DFT results

r²SCAN with HSE06 band edges run on CoAl on InGaP2(110) (remark: this method failed a lab check: a barrier's change between two contacts on one III–V crystal; this method failed a lab check: a barrier's change between two nitrides or other such compounds on Si or Ge) finished: electron barrier = 0.663 eV, hole barrier = 1.07 eV
r²SCAN+rVV10 run on cubic BAs(110)/orthorhombic LaScO3(001) finished: work of separation = 1.98 J/m², shortest distance across = 1.45 Å, interface dipole = 2.17 eV
RPBE against the same mixture relaxed again run on LiCu2Sn (space group P63/mmc), compare: mixture finished: energy in RPBE above the mixture of its competing phases = 2 meV per atom
r²SCAN+rVV10 run on tetragonal BaTiO3(100)/InSe(0001) (P63/mmc) finished: work of separation = 0.338 J/m², shortest distance across = 2.98 Å, interface dipole = 0.114 eV
r²SCAN+rVV10 run on hexagonal Hf(0001)/hexagonal WN(0001) finished: work of separation = 5.81 J/m², shortest distance across = 2.04 Å, contact potential = -2.57 eV
r²SCAN+rVV10 run on Fm-3m Pd(111) on R-3m LiRhO2(0001) (remark: this method failed a lab check: work of separation) finished: work of separation = 0.934 J/m²
DFT-r2SCAN run on monoclinic Hf3SnO8 (space group #3) finished: formation energy = -3.3 eV per atom
r²SCAN+rVV10 run on rhombohedral CuCrO2(1-102)/tetragonal BaO2(001) finished: work of separation = 0.704 J/m², shortest distance across = 1.97 Å, interface dipole = 1.03 eV
r²SCAN+rVV10 run on cubic CoGa(110)/trigonal La2O3(0001), fit 3 (remark: this method failed a lab check: work of separation) finished: work of separation = 0.918 J/m²
r²SCAN+rVV10 run on cubic ScAl3(100)/monoclinic Lu2Si2O7(110) (remark: this method failed a lab check: work of separation) finished: work of separation = 0.953 J/m²
r²SCAN+rVV10 run on hexagonal Ti2GaN(0001)/rhombohedral CaPdF6(01-12) finished: shortest distance across = 2.07 Å, interface dipole = -2.37 eV
r²SCAN+rVV10 run on Al(111)–rock salt-structured MgO(110) interface finished: spacing = 2.25 Å